First-principles data

crystal & system & theory & remark & result \\
\hline
amorphous In-Ga-Zn oxide (In:Ga:Zn = 3:1:2) & Zn atom (bonded to 4 O; to 5 O without the defect; 2.65 Å from the defect) at interstitial H (charge +1; as a hydroxyl; nearest metals Zn at 2.3 Å, Ga at 2.4 Å, Zn at 2.7 Å, In at 2.8 Å and Ga at 2.9 Å) & r²SCAN & such values missed their lab check; a learned potential made the glass & QCC C_Q for Zn-67 16.1 MHz; asymmetry parameter η of the electric field gradient tensor 0.55 \\
short-circuited TiN(111)/Hf0.5Zr0.5O2(001)/TiN(111) capacitor with a polar Pca2_1 film and Ti-terminated electrodes & 8 cation planes thick, ordered alloy, rock-salt TiN strained to fit the film, abrupt single-domain model, polarization counted from cubic fluorite, with 1/2 O removed for each outermost cation at its top interface, polarized toward the top interface & HSE06 band edges on the r2SCAN+rVV10 line-up & this method missed its lab check; the film became distorted at an interface & E_C − E_F at the interface that the polarisation points away from 1.28 eV; Schottky barrier for electrons Φ_Bn (P toward the contact) 1.06 eV; hole Schottky barrier height with polarization pointing away from the interface 4.47 eV; p-type SBH (polarization into the interface) 4.69 eV \\
gaseous Co(hfac)2 & hfac: hexafluoroacetylacetonato & ωB97M-V//PBE0-D3(BJ) & - & multiplicity of the most stable spin state 4 \\
zinc-blende AlP & substitutional C impurity at the Al site (C_Al) & r²SCAN & - & shortest C–P bond length, q = +1 2.01 Å; displacement of C from the lattice site in charge state +1 0.01 Å \\
β-ZrF4 (100) surface & reaction Zr* + 4 F* + 3 iPrOH(g) → Zr vacancy + ZrF(OiPr)3(g) + 3 HF(g) at a top Zr atom (originally bonded to 6 F), periodic surface cell, 1.54 nm² in area & HSE06-D3(BJ)//r2SCAN+rVV10 & r2SCAN+rVV10 missed its lab check on which materials etch & ΔE_rxn per atom removed (overall reaction) 4.16 eV \\
amorphous InGaZnO4 of low density (5.24 g/cm³) & O atom (bonded to 1 In and 2 Ga; 2.66 Å from the defect) at an O vacancy holding one H (charge -1; as H on metal; the missing O was bonded to 2 Ga and 1 Zn; nearest metals Ga at 2.0 Å, Ga at 2.2 Å, In at 2.6 Å, Zn at 2.6 Å and Ga at 3.3 Å) & r²SCAN & not checked against measurements; a learned potential made the glass; it may ionize in a larger cell; metals trap two of the electrons, and in HSE06 such forms are almost never as stable as charge +1; without the cell's charged background, about 0.2 eV higher per unit of positive charge; with the core hole its sign may differ & initial-state O 1s core-level binding energy shift relative to the O average in the defect-free film 0.24 eV; initial-state O 1s core-level binding energy shift relative to the same atom in the defect-free structure -0.04 eV \\
bare monoclinic HfO2(001) & surface Hf atom (bonded to 4 O, and to N of the adsorbate; 0.8 Å below the adsorbate-free surface's top heavy atom) beside intact adsorbed pyridine, coverage 0.95 per nm² & HSE06 ΔSCF on r2SCAN+rVV10 geometries & its lab check passed, but had no case like this; the surface is metastable, as it has a lower form; a bond of the surface opens; less sure for a transition metal in a compound & ΔBE(Hf 4f7/2) vs. the substrate peak 0.08 eV \\
CH3C(CH2)CH3 on Si-terminated Mo3Si(110) & - & optB88-vdW//rev-vdW-DF2 & the same calculation in rev-vdW-DF2 missed its lab check & adsorption energy (negative values indicate binding) -0.66 eV; ΔE_f [CH4(g)/H2(g) reference] 2.61 eV \\
the reaction SiBr3I* → SiBr3* + I* on Si-terminated tetragonal WSi2(112) & - & harmonic transition-state theory on r2SCAN+rVV10//rev-vdW-DF2 & the same calculation in rev-vdW-DF2 missed its lab check on barriers & log10 of the reverse rate constant in s⁻¹ at 300 °C, per site at unit coverages -3.0; base-10 logarithm of the reactive sticking coefficient at 300 °C 0.0 \\
Ir(111) with adsorbed MoCl5 and no other surface species or termination layer & undissociated, 0.98 molecules/nm² & vdW-DF2 & the same calculation in r2SCAN+rVV10 missed its lab check & E_ads (negative for stable adsorption) -2.21 eV \\
otherwise clean Ge(001)-2×1 & reaction SiH2* → SiH* + H* (decomposition of an adsorbed fragment; the group's H moves to a surface Ge atom that is two bonds from its site) bridging the two atoms of one dimer (Ge and Sn), 2.56 nm² cell & transition-state theory on HSE06-D3(BJ)//r2SCAN+rVV10 & r2SCAN+rVV10 missed its lab check on barriers; the surface rearranged as it relaxed & log10 of the rate constant in s⁻¹ from the start of the path at 300 °C 2.2; log10 of the rate constant in s⁻¹ from the start of the path at 400 °C 3.8; log10 of the rate constant in s⁻¹ from the start of the path at 500 °C 5.0 \\
amorphous 3:2:1 indium-gallium-zinc oxide & In atom (bonded to 5 O at 2.08 to 2.32 Å), pristine, quenched model 1 & HSE06 on r2SCAN geometries & such values missed their lab check, which had only other elements; a learned potential made the glass & QCC C_Q for In-115 -307 MHz \\
the gas-phase dissociative electron attachment e⁻ + Ga(EtCp) → Ga⁻ + EtCp & - & ωB97M-V//ωB97X-D3(BJ) & not checked against measurements; an atom's spin-orbit lowering may be too small & 0 K thermochemical threshold energy 3.34 eV \\
the reaction CCHCHCHCHCC* → CCHCHCCHCC* + H* on Ru(10-15) & - & rev-vdW-DF2 & this method missed its lab check & forward activation barrier from the adsorbed reactant 0.55 eV \\
N-doped Si3Ge (P-4m2, 1.5×10²¹ cm⁻³, 12.5% of Ge sites substituted) & ordered alloy, periodic array of neutral dopants, at the undoped r2SCAN lattice, site symmetry m, no spin-orbit coupling & TASK on r2SCAN geometries & not checked against measurements; another form is close in energy, and other methods may prefer it & shift on doping of the fourth-lowest level into which the conduction band edge splits (majority spin) 0.873 eV; spectral weight of the fourth-lowest level into which the conduction band edge splits (majority spin) 15 % \\
surface step H2O* + Cl* → HCl* + OH* on the Co/Si-terminated (110) face of CoSi2 & - & r2SCAN+rVV10//rev-vdW-DF2 & the same calculation in rev-vdW-DF2 missed its lab check & activation barrier with respect to the separately adsorbed reactants 0.46 eV \\